[vdW-DF-cx] AgCo2 (#164): magnetization M = 1.10 μB per atom